Simulation summary

Task: estimate the r2SCAN+rVV10 result for Y6Sb2As3Te [C2/m, No. 12].
Answer: intraband plasma frequency 3.13 eV, √⟨v_F²⟩ 7.36 ×10⁵ m/s, product of resistivity and mean free path 37.4 ×10⁻¹⁶ Ω m², minimum plasma energy ħω_p 2.95 eV, max. plasma freq. 3.27 eV and ρλ product along the best axis 34.0 ×10⁻¹⁶ Ω m²

Task: estimate the r²SCAN result for Mn2Pd4GaSb [R-3m].
Answer: intraband plasma frequency 4.77 eV, √⟨v_F²⟩ 5.92 ×10⁵ m/s, product of resistivity and mean free path 14.0 ×10⁻¹⁶ Ω m², minimum plasma energy ħω_p 3.73 eV, max. plasma freq. 5.21 eV and ρλ product along the best axis 12.2 ×10⁻¹⁶ Ω m²

Q: What does r²SCAN give for Ca3Ag8Ga3 [Immm]?
A: The intraband plasma frequency is 4.65 eV, the √⟨v_F²⟩ is 6.15 ×10⁵ m/s, the product of resistivity and mean free path is 15.4 ×10⁻¹⁶ Ω m², the minimum plasma energy ħω_p is 3.95 eV, the max. plasma freq. is 5.21 eV and the ρλ product along the best axis is 12.3 ×10⁻¹⁶ Ω m².

Q: What does r2SCAN+rVV10 give for Ba2AgZn3Bi4 [P-4m2]?
A: The intraband plasma frequency is 4.56 eV, the √⟨v_F²⟩ is 8.64 ×10⁵ m/s, the product of resistivity and mean free path is 24.3 ×10⁻¹⁶ Ω m², the minimum plasma energy ħω_p is 1.01 eV, the max. plasma freq. is 5.54 eV and the ρλ product along the best axis is 16.6 ×10⁻¹⁶ Ω m².

Task: estimate the r²SCAN result for Pb3Lu5 [P63/mcm, No. 193].
Answer: intraband plasma frequency 1.75 eV, √⟨v_F²⟩ 2.50 ×10⁵ m/s, product of resistivity and mean free path 45.1 ×10⁻¹⁶ Ω m², minimum plasma energy ħω_p 1.54 eV, max. plasma freq. 2.10 eV and ρλ product along the best axis 31.1 ×10⁻¹⁶ Ω m²

Task: estimate the r²SCAN result for In3Pd12Ta [P4/mmm, No. 123].
Answer: intraband plasma frequency 3.30 eV, √⟨v_F²⟩ 4.50 ×10⁵ m/s, product of resistivity and mean free path 22.8 ×10⁻¹⁶ Ω m², minimum plasma energy ħω_p 1.90 eV, max. plasma freq. 3.81 eV and ρλ product along the best axis 17.8 ×10⁻¹⁶ Ω m²

Task: estimate the r²SCAN result for CaLa3Ru [Pmmm].
Answer: intraband plasma frequency 2.76 eV, √⟨v_F²⟩ 3.08 ×10⁵ m/s, product of resistivity and mean free path 22.1 ×10⁻¹⁶ Ω m², minimum plasma energy ħω_p 2.52 eV, max. plasma freq. 3.11 eV and ρλ product along the best axis 18.2 ×10⁻¹⁶ Ω m²

Q: What does r²SCAN give for Zr4Cu2In5 [P2/m]?
A: The intraband plasma frequency is 2.90 eV, the √⟨v_F²⟩ is 3.09 ×10⁵ m/s, the product of resistivity and mean free path is 19.4 ×10⁻¹⁶ Ω m², the minimum plasma energy ħω_p is 1.87 eV, the max. plasma freq. is 4.05 eV and the ρλ product along the best axis is 10.1 ×10⁻¹⁶ Ω m².

Task: estimate the r²SCAN result for Pd4La3 [R-3, No. 148].
Answer: intraband plasma frequency 2.48 eV, √⟨v_F²⟩ 3.01 ×10⁵ m/s, product of resistivity and mean free path 26.0 ×10⁻¹⁶ Ω m², minimum plasma energy ħω_p 2.04 eV, max. plasma freq. 3.19 eV and ρλ product along the best axis 16.9 ×10⁻¹⁶ Ω m²

Q: What does r²SCAN give for Ag4CuPd [C2/m, No. 12]?
A: The intraband plasma frequency is 7.75 eV, the √⟨v_F²⟩ is 11.5 ×10⁵ m/s, the product of resistivity and mean free path is 9.56 ×10⁻¹⁶ Ω m², the minimum plasma energy ħω_p is 7.65 eV, the max. plasma freq. is 7.85 eV and the ρλ product along the best axis is 9.28 ×10⁻¹⁶ Ω m².

Task: estimate the r²SCAN result for Ga2Ag2Mg [I4/mmm, No. 139].
Answer: intraband plasma frequency 7.53 eV, √⟨v_F²⟩ 11.0 ×10⁵ m/s, product of resistivity and mean free path 9.96 ×10⁻¹⁶ Ω m², minimum plasma energy ħω_p 5.84 eV, max. plasma freq. 8.24 eV and ρλ product along the best axis 8.51 ×10⁻¹⁶ Ω m²

Q: What does r²SCAN give for Ru2MgLa2 [C2/c, No. 15]?
A: The intraband plasma frequency is 1.56 eV, the √⟨v_F²⟩ is 3.14 ×10⁵ m/s, the product of resistivity and mean free path is 68.5 ×10⁻¹⁶ Ω m², the minimum plasma energy ħω_p is 1.36 eV, the max. plasma freq. is 1.68 eV and the ρλ product along the best axis is 60.6 ×10⁻¹⁶ Ω m².

Q: What does r²SCAN give for Ru3Sc3GeAs2 [P-62m, No. 189]?
A: The intraband plasma frequency is 3.71 eV, the √⟨v_F²⟩ is 5.68 ×10⁵ m/s, the product of resistivity and mean free path is 21.2 ×10⁻¹⁶ Ω m², the minimum plasma energy ħω_p is 1.19 eV, the max. plasma freq. is 6.20 eV and the ρλ product along the best axis is 7.83 ×10⁻¹⁶ Ω m².

Q: What does r²SCAN give for InNbTi3 [Cmcm, No. 63]?
A: The intraband plasma frequency is 2.58 eV, the √⟨v_F²⟩ is 2.25 ×10⁵ m/s, the product of resistivity and mean free path is 18.3 ×10⁻¹⁶ Ω m², the minimum plasma energy ħω_p is 1.56 eV, the max. plasma freq. is 3.01 eV and the ρλ product along the best axis is 13.9 ×10⁻¹⁶ Ω m².

Q: What does r²SCAN give for gamma-ZrH [P42/mmc]?
A: The intraband plasma frequency is 3.91 eV, the √⟨v_F²⟩ is 4.22 ×10⁵ m/s, the product of resistivity and mean free path is 14.2 ×10⁻¹⁶ Ω m², the minimum plasma energy ħω_p is 3.19 eV, the max. plasma freq. is 5.07 eV and the ρλ product along the best axis is 8.83 ×10⁻¹⁶ Ω m².

Task: estimate the r²SCAN result for Sr2In3Ga5 [P-4m2].
Answer: intraband plasma frequency 4.24 eV, √⟨v_F²⟩ 8.20 ×10⁵ m/s, product of resistivity and mean free path 24.4 ×10⁻¹⁶ Ω m², minimum plasma energy ħω_p 2.08 eV, max. plasma freq. 4.98 eV and ρλ product along the best axis 18.1 ×10⁻¹⁶ Ω m²

Q: What does r²SCAN give for ZnCuPdTi [F-43m, No. 216]?
A: The intraband plasma frequency is 4.22 eV, the √⟨v_F²⟩ is 3.50 ×10⁵ m/s and the product of resistivity and mean free path is 10.2 ×10⁻¹⁶ Ω m².

Task: estimate the r²SCAN result for Rh2Pt3 [I4/mmm].
Answer: intraband plasma frequency 6.62 eV, √⟨v_F²⟩ 4.45 ×10⁵ m/s, product of resistivity and mean free path 5.50 ×10⁻¹⁶ Ω m², minimum plasma energy ħω_p 5.56 eV, max. plasma freq. 7.09 eV and ρλ product along the best axis 4.58 ×10⁻¹⁶ Ω m²

Q: What does r2SCAN+rVV10 give for VS2 [R-3m, No. 166]?
A: The intraband plasma frequency is 0.66 eV, the √⟨v_F²⟩ is 1.76 ×10⁵ m/s, the product of resistivity and mean free path is 263 ×10⁻¹⁶ Ω m², the minimum plasma energy ħω_p is 0.32 eV, the max. plasma freq. is 0.77 eV and the ρλ product along the best axis is 195 ×10⁻¹⁶ Ω m².

Task: estimate the r²SCAN result for SnRuMg2 [P63/mmc, No. 194].
Answer: intraband plasma frequency 4.54 eV, √⟨v_F²⟩ 5.21 ×10⁵ m/s, product of resistivity and mean free path 13.3 ×10⁻¹⁶ Ω m², minimum plasma energy ħω_p 3.44 eV, max. plasma freq. 5.00 eV and ρλ product along the best axis 12.2 ×10⁻¹⁶ Ω m²

Task: estimate the r²SCAN result for Rh2CoHf3 [P4/mmm, No. 123].
Answer: intraband plasma frequency 4.57 eV, √⟨v_F²⟩ 4.81 ×10⁵ m/s, product of resistivity and mean free path 11.9 ×10⁻¹⁶ Ω m², minimum plasma energy ħω_p 2.10 eV, max. plasma freq. 5.39 eV and ρλ product along the best axis 8.62 ×10⁻¹⁶ Ω m²

Q: What does r2SCAN+rVV10 give for RuCuSb6 [C2/m]?
A: The intraband plasma frequency is 2.16 eV, the √⟨v_F²⟩ is 3.44 ×10⁵ m/s, the product of resistivity and mean free path is 40.7 ×10⁻¹⁶ Ω m², the minimum plasma energy ħω_p is 1.79 eV, the max. plasma freq. is 2.58 eV and the ρλ product along the best axis is 30.0 ×10⁻¹⁶ Ω m².

Task: estimate the r²SCAN result for ScNi15Ge4 [P4/mmm].
Answer: intraband plasma frequency 2.11 eV, √⟨v_F²⟩ 1.80 ×10⁵ m/s, product of resistivity and mean free path 23.2 ×10⁻¹⁶ Ω m², minimum plasma energy ħω_p 1.59 eV, max. plasma freq. 2.33 eV and ρλ product along the best axis 19.2 ×10⁻¹⁶ Ω m²

Task: estimate the r²SCAN result for Ga2AuAgSr [Imm2, No. 44].
Answer: intraband plasma frequency 5.10 eV, √⟨v_F²⟩ 8.32 ×10⁵ m/s, product of resistivity and mean free path 16.4 ×10⁻¹⁶ Ω m², minimum plasma energy ħω_p 4.80 eV, max. plasma freq. 5.39 eV and ρλ product along the best axis 14.6 ×10⁻¹⁶ Ω m²